DFT results

Within HSE06, BiPtTe in Pmn21 is found to have a theoretical VBM–CBM gap of 0.00 eV. When BiPtTe (pyrite type) is measured, the band gap is 0 eV (a metal, no gap).

F9SbSn3 in Pbcm was studied in HSE06, where its theoretical VBM–CBM gap equals 4.52 eV.

Within r²SCAN, LiO24P6SbSn3 in R3 is found to have a theoretical VBM–CBM gap of 4.35 eV.

Within r²SCAN+rVV10, Cs2AgAlCl6 in P-3m1 is found to have a theoretical VBM–CBM gap of 4.02 eV.